DFT results

Mo5 Ta2 Ti2 (space group Fmm2, #42) by SCAN+rVV10 (remark: doubtful: it includes the strain energy of another functional's geometry) → mixing energy relative to Ti<sub>4</sub>Mo<sub>5</sub> and Ta<sub>4</sub>Mo<sub>5</sub> in the Fmmm structure 2.629 meV/atom